MnCu2Ga in Fm-3m, started as I4/mmm
functional: GGA-PBEsol
magnetization M: 0.87 μ_B/atom